Calculated properties

Compound; Symmetry; Case; Functional; Average outward breathing displacement of the defect's nearest neighbours [Å]; Maximum change in position of a host atom [Å]
orthorhombic tridymite (O2Si); C2221; neutral Si vacancy, 36 atoms/cell; PBEsol; -0.236; 0.968
quaternary Heusler CoMnNiSn; -; neutral Ni on the Mn site, 32 atoms/cell; PBE; 0.003; 0.026